Computed values

With SevenNet-l3i5 (machine-learned potential), we obtain for orthorhombic Ba2SrTi3O9 in No. 38 (ε_biax = -1.5% in the (001) plane) a V/N of 12.9 Å³ per atom. Calculations on GaB3N4 in Imm2 (at 3 GPa) with GFN1-xTB (tight binding) yield a V/N of 10.1 Å³ per atom.